Calculated properties

1. KGe2VCl8 (space group P-1): r²SCAN+U+rVV10 main component V_zz of the EFG tensor at K -1.13 ×10²¹ V/m², K-site field-gradient asymmetry parameter 0.16, modulus of the potassium nuclear quadrupole coupling e²Qq/h 1.65 MHz, highest ν_NQR(K) 0.829 MHz, main component V_zz of the EFG tensor at Ge -17.3 ×10²¹ V/m², Ge-site field-gradient asymmetry parameter 0.19